Simulation summary

When AuNa2KSe2 (Pnnm, orthorhombic) is calculated with r2SCAN50+SOC, the computed VBM–CBM gap is 5.6 eV.